{"formula": "MoNi3Cu4", "sg": "P-4m2", "xc": "LDA", "total magnetic moment per atom [Bohr magnetons per atom]": 0.00}
{"formula": "MgCdCo2Ni2In2", "sg": "P-4m2", "case": "at 6 GPa", "xc": "PBEsol", "total magnetic moment per atom [Bohr magnetons per atom]": 0.09}
{"formula": "NiMn2TiO6", "sg": "R3", "xc": "HSE06", "total magnetic moment per atom [Bohr magnetons per atom]": 0.40}
{"formula": "SrIrRhO6", "sg": "P-31c", "xc": "TASK", "total magnetic moment per atom [Bohr magnetons per atom]": 0.22}